Calculated properties

| Compound | Symmetry | Case | Method | Remark | Result |
|---|---|---|---|---|---|
| NbMoN2 | P-3m1, No. 164 | - | revTPSS | - | density of states within about 0.2 eV of the Fermi level 0.401 states/eV per atom |
| TiNbN2 | P4/mmm | +0.8% uniaxial strain along [001] | SCAN | doubtful: the k-mesh, or the interpolation on it, may be too coarse | density of states within about 0.2 eV of the Fermi level 0.466 states/eV per atom; mean Fermi velocity 7.659 10⁵ m/s |